First-principles data

Within PBEsol, CsCl-type CoSi (space group Pm-3m) (on the lattice of CoAl) is found to have a highest spin magnetic moment among all atomic sites of 0.599 μ_B, a modulus of rigidity (Hill average) of 15.48 GPa, an E_Hill of 44.94 GPa and a polycrystalline Poisson's ratio ν (Hill average) of 0.452.
Within PBE, vanadium oxide (VO) (space group R-3m) (-1% uniaxial strain along [0001]) is found to have a mean strain normal to the load axis of 0.191 %.